Calculated properties

crystal & case & method & largest F-Si-H angle [degrees] & H-Si-H angle [degrees] \\
\hline
gaseous SiH2FBr⁺ & doublet, cation of: bromofluorosilane & ωB97X-D3(BJ) & 115 & 122 \\